Computed values

Task: estimate the RPBE result for the twin boundary on (21-32) in WC-type TaN (remark: not checked against measurements).
Answer: GB energy 2.879 J/m2

Q: What does RPBE give for the asymmetric 26.5° grain boundary (7 -12 4)/(-13 -6 2) (Σ19) in CsCl-type RuAl (remark: not checked against measurements)?
A: The GB energy is 1.16 J/m2.

Task: estimate the DFT-r2SCAN result for the asymmetric 43.2° grain boundary (5 -8 4)/(-10 -2 1) (Σ35) in fcc Rh (remark: not checked against measurements).
Answer: GB energy 1.72 J/m2

Task: estimate the DFT-PBEsol result for the Σ15 (5-12)[11-2] symmetric tilt grain boundary in rock-salt TiN (remark: not checked against measurements).
Answer: GB energy 2.783 J/m2

Task: estimate the DFT-HSE06 result for the Σ21 (541)[-111] symmetric tilt grain boundary in diamond-cubic Si (remark: not checked against measurements; may depend on the cell's size).
Answer: GB energy 0.575 J/m2

Q: What does DFT-PBEsol give for Σ5 (210)[001] STGB in fcc Al (remark: the same calculation in r2SCAN missed its lab check)?
A: The GB energy is 0.570 J/m2.

Q: What does DFT-PBEsol give for the Σ9 (111)/(-1-15)[1-10] asymmetric tilt grain boundary in fluorite NiSi2 (remark: not checked against measurements; a lower structure may exist)?
A: The GB energy is 0.848 J/m2.

Q: What does DFT-HSE06 give for the Σ19 (116)[1-10] symmetric tilt grain boundary in rock-salt MgO (remark: not checked against measurements)?
A: The GB energy is 2.174 J/m2.

Task: estimate the DFT-r2SCAN result for the Σ25 (430)[001] symmetric tilt grain boundary in bcc Mo (remark: this method missed its lab check).
Answer: GB energy 1.665 J/m2 and excess volume per unit area 0.16 Å

Q: What does DFT-r2SCAN give for the Σ11 (332)[1-10] symmetric tilt grain boundary in CsCl-type NiAl (remark: not checked against measurements)?
A: The GB energy is 0.906 J/m2 and the excess volume per unit area is 0.33 Å.

Q: What does DFT-PBEsol give for the Σ3 (77-8)/(-1-14)[1-10] asymmetric tilt grain boundary in bcc Ta (remark: the same calculation in r2SCAN missed its lab check)?
A: The GB energy is 0.560 J/m2.

Q: What does DFT-PBEsol give for the Σ3 (111)[1-10] symmetric tilt grain boundary in rock-salt HfN (remark: not checked against measurements; sensitive to the k-points)?
A: The GB energy is 0.004 J/m2.

Q: What does DFT-r2SCAN give for the Σ59 (553)[1-10] symmetric tilt grain boundary in fcc Ir (remark: this method missed its lab check)?
A: The GB energy is 1.549 J/m2 and the excess volume per unit area is 0.30 Å.

Task: estimate the RPBE result for the asymmetric 52.2° grain boundary (3 -4 0)/(2 -11 10) (Σ75) in fcc Ag (remark: not checked against measurements; a lower structure may exist; sensitive to the k-points; may depend on the cell's size).
Answer: GB energy 0.43 J/m2

Q: What does DFT-r2SCAN give for the (10-15) twin GB in MoP (WC prototype) (remark: not checked against measurements; a lower structure may exist)?
A: The GB energy is 1.748 J/m2 and the excess volume per unit area is 0.30 Å.

Q: What does DFT-r2SCAN give for the Σ3 (111)[1-10] symmetric tilt grain boundary in CsCl-type IrAl (remark: not checked against measurements)?
A: The GB energy is 1.556 J/m2 and the excess volume per unit area is 0.63 Å.

Task: estimate the DFT-PBEsol result for the (11-23)[1-100] symmetric tilt grain boundary in hcp Ti (remark: the same calculation in r2SCAN missed its lab check; may depend on the cell's size; the boundary is a wide layer).
Answer: GB energy 0.677 J/m2

Task: estimate the DFT-r2SCAN result for the asymmetric 40.5° grain boundary (5 -14 3)/(-5 -13 6) (Σ23) in fcc Au (remark: not checked against measurements; sensitive to the k-points).
Answer: GB energy 0.43 J/m2

Q: What does DFT-PBEsol give for the C11b WSi2 (433) twin boundary (remark: not checked against measurements)?
A: The GB energy is 1.805 J/m2.

Q: What does DFT-r2SCAN give for the Σ11 (113)[1-10] symmetric tilt grain boundary in bcc Nb (remark: this method missed its lab check)?
A: The GB energy is 1.134 J/m2 and the excess volume per unit area is 0.16 Å.

Q: What does RPBE give for the Σ3 (552)/(112)[1-10] asymmetric tilt grain boundary in CsCl-type RhAl (remark: not checked against measurements)?
A: The GB energy is 1.379 J/m2.

Q: What does DFT-r2SCAN give for the Σ7 (321)[-111] symmetric tilt grain boundary in diamond-cubic Ge (remark: not checked against measurements)?
A: The GB energy is 0.624 J/m2 and the excess volume per unit area is 0.08 Å.

Task: estimate the DFT-r2SCAN result for the asymmetric 96° grain boundary (1 -13 4)/(-1 5 5) in C49 ZrSi2 (remark: not checked against measurements).
Answer: GB energy 0.97 J/m2

Q: What does DFT-r2SCAN give for the Σ51 (772)[1-10] symmetric tilt grain boundary in bcc W (remark: this method missed its lab check)?
A: The GB energy is 2.699 J/m2 and the excess volume per unit area is 0.32 Å.